DFT results

harmonic transition-state theory on RPBE//rev-vdW-DF2 gives the elementary step HCOOH* → HCO* + OH* over Ru(0001) at a (Cp) precoverage of 1.3 per nm² (1.59 nm² cell) (remark: any barrier to entering the layer is left out) a log10 of the reaction probability per collision from the gas (300 °C, if the layer doesn't block it) of -8.4.
harmonic transition-state theory on optB88-vdW//rev-vdW-DF2 predicts that the reaction Ir(cod)(Cp)* → Ir(cyclo[CCHCHCHCH])(cod)* + H* on Ir(211) precovered with 7.7 NH per nm² (1.82 nm² cell, cod: 1,5-cyclooctadiene) (remark: the same calculation in rev-vdW-DF2 missed its lab check on clean surfaces' barriers; any barrier to entering the layer is left out; may be too fast, as any rise to the separated fragments isn't counted) has a log10 of the reaction probability per collision from the gas (300 °C, if the layer doesn't block it) of -3.2.
harmonic transition-state theory on RPBE//rev-vdW-DF2 predicts that the reaction Co(iPr-amd)2* → Co(iPr-amd)* + iPr-amd* on Si-terminated CoSi2(111) precovered with 4.0 I per nm² (1.49 nm² cell, iPr-amd: N,N'-diisopropylacetamidinate) (remark: a lower path may have been missed; any barrier to entering the layer is left out; may be too fast, as any rise to the separated fragments isn't counted; may be bound too weakly, as this method favours another spin) has a log10 of the reaction probability per collision from the gas (300 °C, if the layer doesn't block it) of -43.5.
harmonic transition-state theory on optB88-vdW//rev-vdW-DF2 predicts that (CH₃)₂NNH₂(ads) → N(CH₃)₂(ads) + NH₂(ads) on I-covered Mo(110), initial I coverage 5.3 atoms nm⁻² (1.12 nm² cell) (remark: the same calculation in rev-vdW-DF2 missed its lab check on clean surfaces' barriers; the barrier may be too high, as the path starts above the reactants' lowest state; the layer rearranges into a higher form than its reference, and a lower one may exist; any barrier to entering the layer is left out; may be too fast, as any rise to the separated fragments isn't counted) has a log10 of the reaction probability per collision from the gas (300 °C, if the layer doesn't block it) of -3.3.
harmonic transition-state theory on r2SCAN+rVV10//rev-vdW-DF2 predicts that the reaction Rh(C2H4)2(Cp)* → Rh(C2H4)2* + (Cp)* on Rh(111) precovered with 7.6 CO per nm² (1.57 nm² cell) (remark: the same calculation in rev-vdW-DF2 missed its lab check on clean surfaces' barriers; any barrier to entering the layer is left out; DFT didn't follow the whole path; the slab's lower magnetic state isn't used; may be too fast, as any rise to the separated fragments isn't counted) has a log10 of the reaction probability per collision from the gas (300 °C, if the layer doesn't block it) of 0.0.
harmonic transition-state theory on rev-vdW-DF2 predicts that the reaction AlH3(N(CH3)3)* → AlH2(N(CH3)3)* + H* on Al/Ir-terminated IrAl(110) precovered with 2.9 PF3 per nm² (1.02 nm² cell) (remark: this method missed its lab check on clean surfaces' barriers; may be too fast, as any rise to the separated fragments isn't counted) has a log10 of the reaction probability per collision from the gas (300 °C, if the layer doesn't block it) of 0.0.
harmonic transition-state theory on RPBE//rev-vdW-DF2 predicts that SiH₃Cl(ads) → SiH₃(ads) + Cl(ads) on TaSi₂(10-12) (Si termination, Br precoverage 7.9 nm⁻²) (1.53 nm² cell) (remark: the layer has a lower arrangement that the search missed; the surface itself rearranges; the layer rearranges into a higher form than its reference, and a lower one may exist; may include a further rebuilding of the surface) has a log10 of the reaction probability per collision from the gas (300 °C, if the layer doesn't block it) of -30.5.
harmonic transition-state theory on RPBE//rev-vdW-DF2 gives the reaction C2H2* → 2 CH* on Al-terminated θ-CuAl2(001) precovered with 5.5 N per nm² (1.46 nm² cell) (remark: the barrier may be too high, as the path starts above the reactants' lowest state; the surface itself rearranges; the layer rearranges into a higher form than its reference, and a lower one may exist; any barrier to entering the layer is left out) a log10 of the reaction probability per collision from the gas (300 °C, if the layer doesn't block it) of -1.6.
harmonic transition-state theory on rev-vdW-DF2 predicts that the reaction Al(CH3CH(CH2)CH3)3* → Al(CH3CH(CH2)CH3)2* + CH3CH(CH2)CH3* on Al-terminated RuAl(100) precovered with 1.2 dmbd per nm² (1.61 nm² cell, dmbd: 2,3-dimethylbutadiene) (remark: this method missed its lab check on clean surfaces' barriers; any barrier to entering the layer is left out; may be too fast, as any rise to the separated fragments isn't counted) has a log10 of the reaction probability per collision from the gas (300 °C, if the layer doesn't block it) of -8.6.
harmonic transition-state theory on RPBE//rev-vdW-DF2 gives SiHCl₃* → SiCl₃* + H* on Si-terminated tetragonal WSi₂(112) with 14.5 preadsorbed Si atoms/nm² (1.24 nm² cell) (remark: the search may have missed a lower arrangement of the layer) a log10 of the reaction probability per collision from the gas (300 °C) of -11.2.
harmonic transition-state theory on rev-vdW-DF2 predicts that the decomposition of surface-bound Si₃H₈ to surface-bound SiH₃SiHSiH₃ and H on Si-terminated PtSi(011) (b < a < c) bearing an F precoverage of 5.1 per nm² (1.58 nm² cell) (remark: this method missed its lab check on clean surfaces' barriers; any barrier to entering the layer is left out) has a log10 of the reaction probability per collision from the gas (300 °C, if the layer doesn't block it) of -3.9.
harmonic transition-state theory on optB88-vdW//rev-vdW-DF2 gives Si₃H₈(ads) → SiH₃SiHSiH₃(ads) + H(ads) on NbSi₂(10-12) (Si termination, Br precoverage 6.5 nm⁻²) (1.53 nm² cell) (remark: the same calculation in rev-vdW-DF2 missed its lab check on clean surfaces' barriers; the surface itself rearranges; the layer rearranges into a higher form than its reference, and a lower one may exist; the barrier may be far too high, as the top wasn't joined to the reactant; getting through the layer probably has a higher barrier; no saddle, as the path falls straight to the products) a log10 of the reaction probability per collision from the gas (300 °C, if the layer doesn't block it) of -11.9.